Calculated properties

Task: estimate the DFT (r2SCAN) result for the Hf-Mn-Ir compound Hf$_{6}$MnIr$_{5}$ (space group Immm, #71).
Answer: resistivity times mean free path along worst axis 17.2 ×10⁻¹⁶ Ω m²

Task: estimate the DFT (r2SCAN) result for RaCuScS3 (space group Cmcm).
Answer: electron mass (along a) 0.40 m_e, electron mass (along b) 1.1 m_e and electron mass (along c) 1.2 m_e

Task: estimate the DFT (r2SCAN) result for yttrium tungsten carbide (Y$_{5}$W$_{2}$C$_{7}$) (space group Cmmm, #65).
Answer: resistivity times mean free path along worst axis 98.0 ×10⁻¹⁶ Ω m²

Task: estimate the DFT (r2SCAN) result for the Hf-Ti compound Hf$_{5}$Ti (space group P$\bar{6}$2m, #189).
Answer: electrons per atom (filled shells, Hf 5d) 3.1, band centre from the Fermi level (filled shells, Hf 5d) -1.78 eV, electrons per atom (filled shells, Ti 3d) 2.8 and band centre from the Fermi level (filled shells, Ti 3d) -1.34 eV

Q: What does hybrid DFT (HSE06) give for dysprosium palladium antimonide (DyPdSb) (space group P6$_{3}$mc, #186) (remark: 4f levels left out)?
A: The theoretical band gap is 0.00 eV.

Q: What does DFT (r2SCAN) give for vanadium nickel silicide (VNiSi) (space group Pnma, #62)?
A: The density is 6.25 g/cm³.

Task: estimate the DFT (r2SCAN) result for vanadium zinc carbide (V$_{2}$ZnC) (space group R3m, #160).
Answer: states at the Fermi level per eV per atom of its element (V 3d) 0.79, states at the Fermi level per eV per atom of its element (Zn 3d) 0.012 and states at the Fermi level per eV per atom of its element (C 2p) 0.018

Q: What does DFT (r2SCAN) give for the 189Os Mössbauer spectrum of NdOsO4 (space group Pna21)?
A: The mean isomer shift against a source of ¹⁸⁹Ir is 0.02 mm/s.

Q: What does DFT (r2SCAN) give for silver copper chloride (Ag$_{2}$Cu$_{3}$Cl$_{8}$) (space group P$\bar{1}$, #2)?
A: The formation energy is -0.69 eV per atom.

Task: estimate the DFT (r2SCAN) result for Sr$_{2}$CoSbN (space group P4/mmm, #123).
Answer: theoretical band gap 0.00 eV

Q: What does DFT (r2SCAN) give for silver chromium titanium selenide (Ag$_{2}$Cr$_{2}$TiSe$_{6}$) (space group P$\bar{3}$1m, #162)?
A: The net magnetic moment is 0.00 μB per atom.

Q: What does DFT (r2SCAN) give for alpha-copper diarsenate?
A: The largest spin moment within a sphere is 0.70 μB and the best other order less best altermagnet is -16 meV per magnetic atom.